{"compound": "CoRh3Ir2P3 (cobalt rhodium iridium phosphide)", "space_group": "Pmmm, no. 47", "system": "(100) surface", "method": "r2SCAN", "N adsorption energy (r2SCAN) [eV]": -0.71, "O adsorption energy (r2SCAN) [eV]": -0.29, "E_ads(N) − E_ads(O) (r2SCAN) [eV]": -0.42}